Simulation summary

formula	theory	DOS within ~0.2 eV of EF [states/eV per atom]	Fermi-surface average of vF [10⁵ m/s]
orthorhombic CrB	PBEsol	0.666	3.412